KFeCl3 (space group Pnma), (001) surface, 7.1 Å film by PET-OMat-S (machine-learned potential) => E$_{surf}$ 0.20 J/m2
orthorhombic ZnHg$_2$Te$_3$(010) slab (space group Imm2), film 13.8 angstroms in thickness by Stillinger-Weber (force field) => E$_{surf}$ 0.44 J/m2
monoclinic Al$_2$CuAg$_2$(001) slab (space group C2/m), film 4.6 angstroms in thickness by EAM (force field) => E$_{surf}$ 1.24 J/m2
antifluorite Na$_2$Se(110) slab (space group Fm-3m), film 4.8 angstroms in thickness by PBE => E$_{surf}$ 0.31 J/m2
tetragonal In$_2$CuPS$_2$(100) slab (space group I-4m2), film 4.0 angstroms in thickness by PBEsol => E$_{surf}$ 0.46 J/m2
ZnSnSb2 (space group I-42d), (110) surface, 6.7 Å film by PBEsol => E$_{surf}$ 0.55 J/m2
orthorhombic ordered GaP$_{0.2}$As$_{0.4}$Sb$_{0.4}$(100) slab (space group Imm2), film 8.3 angstroms in thickness by RPBE+D3 (remark: doubtful: it includes the strain energy of another functional's geometry) => E$_{surf}$ 0.65 J/m2
pyrite-type PdAs$_2$(001) slab, film 6.0 angstroms in thickness by r²SCAN (remark: doubtful: it includes the strain energy of another functional's geometry) => E$_{surf}$ 0.84 J/m2
Au (space group Fm-3m), (111) surface, 16.5 Å film by PBEsol => E$_{surf}$ 0.97 J/m2; vs experimental value: Au (Fm-3m): mean surface energy 1.4 J/m² (solid-vapor)
rhombohedral TaScC$_2$(11-20) slab (space group R-3m), film 4.8 angstroms in thickness by LDA (remark: doubtful: it includes the strain energy of another functional's geometry) => E$_{surf}$ 3.78 J/m2
TiNi3Al2 (space group P-3m1), (11-20) surface, 8.2 Å film by PET-OMat-S (machine-learned potential) => E$_{surf}$ 1.65 J/m2
orthorhombic SnHfO$_4$(010) slab (space group Pnc2), film 9.8 angstroms in thickness by SevenNet-l3i5 (machine-learned potential) => E$_{surf}$ 1.70 J/m2
MoSi2-type Pd$_2$Hf(110) slab, film 7.3 angstroms in thickness by PBE => E$_{surf}$ 1.46 J/m2
theta-Al$_2$O$_3$(001) slab (space group C2/m), film 21.9 angstroms in thickness by PBE (remark: doubtful: it includes the strain energy of another functional's geometry) => E$_{surf}$ 1.54 J/m2; vs experimental value: Al2O3 (phase not stated): mean surface energy 0.905 J/m² (face)
HfZr2S6 (space group P-3m1), (0001) surface, 8.7 Å film by r²SCAN => E$_{surf}$ 0.68 J/m2
rock-salt ZnO (space group Fm-3m), (110) surface, 9.1 Å film by PBEsol+D3(BJ) (remark: doubtful: it includes the strain energy of another functional's geometry) => E$_{surf}$ 2.33 J/m2
rutile (TiO$_2$), (001) face, film 7.4 angstroms in thickness by PET-MAD-S 1.6 (machine-learned potential) => E$_{surf}$ 1.93 J/m2; vs experimental value: TiO2 (rutile, P42/mnm): mean surface energy 2.2 J/m² (calorimetry)
rock-salt ZrN(110) slab, film 4.8 angstroms in thickness by LDA (remark: doubtful: it includes the strain energy of another functional's geometry) => E$_{surf}$ 3.19 J/m2
rhombohedral ordered PbS$_{0.8}$Se$_{0.2}$(11-20) slab (space group R-3m), film 8.4 angstroms in thickness by LDA (remark: doubtful: it includes the strain energy of another functional's geometry) => E$_{surf}$ 0.55 J/m2
rhombohedral ordered Ga$_{0.4}$Al$_{0.6}$P$_{0.8}$As$_{0.2}$(11-20) slab (space group R3m), film 5.8 angstroms in thickness by PBEsol => E$_{surf}$ 0.95 J/m2
monoclinic ordered Hf$_{0.5}$Ti$_{0.5}$O$_2$(010) slab (space group P2$_1$/m), film 3.8 angstroms in thickness by PBEsol+U (remark: doubtful: it includes the strain energy of another functional's geometry) => E$_{surf}$ 0.55 J/m2
orthorhombic ordered PtGe$_{0.5}$Si$_{0.5}$(010) slab (space group Pmc2$_1$), film 6.1 angstroms in thickness by PBE => E$_{surf}$ 1.57 J/m2
orthorhombic HfO$_2$(100) slab (space group Pca2$_1$), film 7.8 angstroms in thickness by PBEsol => E$_{surf}$ 1.53 J/m2
orthorhombic AlGaInAs$_3$(100) slab (space group Imm2), film 8.2 angstroms in thickness by MACE-MPA-0 (machine-learned potential) => E$_{surf}$ 0.52 J/m2
tetragonal PbF$_2$(001) slab (space group P4$_1$2$_1$2), film 12.1 angstroms in thickness by r2SCAN+D3(BJ) (remark: doubtful: it includes the strain energy of another functional's geometry) => E$_{surf}$ 0.48 J/m2
tetragonal ZrHfCN(110) slab (space group P4/mmm), film 6.9 angstroms in thickness by SevenNet-0 (machine-learned potential) => E$_{surf}$ 1.46 J/m2
trigonal LuLaO$_3$(11-20) slab (space group P3m1), film 7.5 angstroms in thickness by LAK (remark: doubtful: it includes the strain energy of another functional's geometry) => E$_{surf}$ 1.13 J/m2
orthorhombic AlGa$_2$AsSb$_2$(100) slab (space group Imm2), film 8.5 angstroms in thickness by PBEsol => E$_{surf}$ 0.61 J/m2
tetragonal WMgO$_4$(110) slab (space group I4$_1$/amd), film 7.1 angstroms in thickness by PBEsol => E$_{surf}$ 0.65 J/m2
rock-salt NbC(001) slab, film 8.9 angstroms in thickness by PET-MAD-S 1.6 (machine-learned potential) => E$_{surf}$ 1.43 J/m2; vs experimental value: NbC (Fm-3m): mean surface energy 2.35 J/m²
hexagonal WN$_2$(11-20) slab (space group P6$_3$/mmc), film 4.4 angstroms in thickness by PBEsol => E$_{surf}$ 3.62 J/m2
MnP-type IrSi(100) slab (space group Pnma), film 11.1 angstroms in thickness by PBEsol => E$_{surf}$ 2.86 J/m2